DFT results

DFT (PBEsol) run on aluminum on nitrogen's site in a stack of monoclinic HfO2(001) sandwiched between TiN(111) electrodes, at interface 1, in the electrode monolayer next to the oxide, with 6 Ti–defect bonds, 6.3×10¹³ cm⁻² (remark: one site in one model; the defect moves or rebonds away from this site; the oxide holds a little charge at the Fermi level; only its sign was checked against measurements) finished: ΔΦ_e, positive for increasing effective work function = 0.04 eV
LAK run on substitutional O at the N site in an amorphous ZrO2 stack between TiN(001) electrodes, at interface 1, in the electrode monolayer next to the oxide, with 5 Ti–defect bonds, 8.6×10¹³ cm⁻² (remark: one site in one model; the oxide holds a little charge at the Fermi level; only its sign was checked against measurements) finished: ΔΦ_e, positive for increasing effective work function = -0.04 eV
HSE06 hybrid DFT run on O vacancy in a stack of orthorhombic Hf0.5Zr0.5O2 between TiN(111) electrodes, site coordinated to 2 Hf and 3 Ti, 1.4 Å from the electrode's surface plane at interface 2, 6.3×10¹³ cm⁻² (remark: one site in one model; the oxide holds a little charge at the Fermi level; run without spin; only its sign was checked against measurements) finished: ΔΦ_e, positive for increasing effective work function = 0.02 eV